compound; space group; system; functional; result
Mn2FeAl; Imm2; (100) surface; r²SCAN; surface energy per unit area 1.85 J m-2
LiBa4BiTe3; Pbcm; -; r2SCAN+rVV10; mean atomic volume 40.1 Å^3/atom
GaGeTe; R-3m; -; the study of doping limits (r2SCAN+rVV10, against HSE06's band edges); "p-type Fermi level limit above E_v -0.91 eV; n-type doping limit (E_CBM − E_F) 0.03 eV"
PtWO₄; #84; -; r2SCAN+U; "ρ 6.73 g/cc; formation energy with respect to competing phases 199 meV atom⁻¹"
OsAs₂Se; #14; temperature: 300; a constant relaxation time in r2SCAN with spin-orbit coupling; intrinsic (undoped) thermoelectric power at 300 K 77 μV K⁻¹
TaNiGa; #74; -; r²SCAN; heat of formation -0.39 eV per atom
CaY₆ThCON₆ (001) surface; #123; -; r2SCAN+rVV10; surface energy per unit area 1.10 J m-2
PbS₃; #11; -; r2SCAN+rVV10; heat of formation -0.25 eV per atom
Heusler MgPd₂Sb; -; -; r²SCAN; incompressibility 119 GPa
Cu₄NiAl₃S₈; #81; -; r²SCAN; heat of formation -0.82 eV per atom
double perovskite Ba₂InTaO₆; -; -; r²SCAN; heat of formation -2.98 eV per atom
FeIr₂; #71; -; r²SCAN; net magnetic moment μ 0.87 Bohr magnetons per atom